Calculated properties

Q: What does HSE06-D3(BJ)//r2SCAN+rVV10 give for the reaction [C2H3O2]* + Ru(dmpd)2 → dmpd* + [C2H3O2]Ru(dmpd) (Ru(dmpd)2 = bis(2,4-dimethylpentadienyl)ruthenium) at a full inhibitor layer of acetic acid (bound by AcOH + OH* → C2H3O2* + H2O; 0.7 per nm²) on model SiOCH: methylated a-SiO₂, 2.8 Si-CH₃ nm⁻², 1.4 OH nm⁻² (A = 1.45 nm² per cell) (remark: not checked against measurements; a higher saddle may lie on the way; a spectator ligand has slipped on or left its metal; from a constrained structure, not a true saddle; one patch of a glass that a learned potential made; the slab may have a lower form)?
A: The TS energy relative to separated reactants is 3.27 eV and the activation barrier from the adsorbed state is 4.00 eV.